Computed values

Formula, Space group, System, Theory, Specific surface energy [J/m²]
In4AlPAs4, I-4m2, "(100) surface, 4.2 Å film", PET-MAD-S 1.6 (machine-learned potential), 0.54
Rb2Cu2ZrS4, "C2/m, no. 12", "(010) facet, 7.6 Å film", r2SCAN+rVV10, 0.64
Fr5AuBr4, "I4/mmm, no. 139", "(100) facet, 10.3 Å film", r2SCAN, 0.18
YNiSn, P-62m, "(10-10) surface, 12.5 Å film", r2SCAN, 1.48